Simulation summary

compound	symmetry	functional	result
CoC34O4	R-3m	r²SCAN+rVV10	nearest neighbours (C–O) 1.14 Å; nearest neighbours (C–C) 1.39 Å; nearest neighbours (Co–C) 1.75 Å
HfMnO3	#148	r²SCAN+U	volume 12.2 Å³/atom
SrK2Br2Cl2	#12	HSE06 hybrid DFT	calculated least direct gap 5.73 eV; calculated band gap with spin-orbit coupling 5.62 eV
Mo6CsTe7	#148	r²SCAN+rVV10	states at the Fermi level 0.31 per eV per atom
Fe3P4O14	#1	r²SCAN+U shifted to the HSE06 gap	refractive index at long wavelengths 1.75; electronic permittivity 3.05; refractive index at 589 nm 1.75; birefringence at long wavelengths 0.125; birefringence at 589 nm 0.136; onset of direct absorption at 1 per μm 1.59 eV
Lu2PoS2	#71	r²SCAN+rVV10 shifted to the HSE06 gap	refractive index at 589 nm (along a) 3.29; refractive index at 589 nm (along b) 2.64; refractive index at 589 nm (along c) 3.06
Mg3NiAg2In3	P-62m	r2SCAN meta-GGA	elastic constant (C11) 124 GPa; elastic constant (C12) 58.6 GPa; elastic constant (C13) 51.8 GPa; elastic constant (C33) 87.4 GPa; elastic constant (C44) 30.5 GPa
La3YO	Pm-3m	r²SCAN+rVV10	reflectance (450 nm) 63 %; reflectance (550 nm) 69 %; reflectance (633 nm) 72 %; reflectance (650 nm) 71 %
Ca6Br5Cl7	#38	HSE06 hybrid DFT	calculated band gap 6.24 eV
BiSn3Pd12	#123	r2SCAN meta-GGA	calculated band gap with spin-orbit coupling 0.00 eV
Ir5Ti2Ge	#55	r2SCAN meta-GGA	reflectance (450 nm) 61 %; reflectance (550 nm) 57 %; reflectance (633 nm) 57 %; reflectance (650 nm) 56 %
Al2Ag3Yb	#65	r2SCAN meta-GGA	electrons per atom (filled shells, Yb 5d) 1.9; band centre from the Fermi level (filled shells, Yb 5d) -3.04 eV; electrons per atom (filled shells, Yb 4f) 13.7; band centre from the Fermi level (filled shells, Yb 4f) -0.24 eV; electrons per atom (filled shells, Ag 4d) 9.7; band centre from the Fermi level (filled shells, Ag 4d) -5.51 eV
AlGaSc2C	#123	r2SCAN meta-GGA	bulk modulus 116 GPa
Mo8V3	#12	r2SCAN meta-GGA	interband ε2 (0.5 eV) 38; interband ε2 (0.75 eV) 34; interband ε2 (1 eV) 41; interband ε2 (1.25 eV) 38; interband ε2 (1.5 eV) 34; interband ε2 (2 eV) 27
Sc4YS5	#71	r2SCAN meta-GGA	plasma frequency 6.13 eV; rms Fermi velocity 7.20 ×10⁵ m/s; resistivity times mean free path 9.85 ×10⁻¹⁶ Ω m²; lowest plasma frequency 5.87 eV; highest plasma frequency 6.42 eV; resistivity times mean free path along best axis 9.04 ×10⁻¹⁶ Ω m²
La2Rh3ZnSi4	P-4m2	r2SCAN meta-GGA	absorption of a small sphere in water (400 to 700 nm) 22 μm²/μm³; absorption of a small sphere in water (700 to 1350 nm) 6.3 μm²/μm³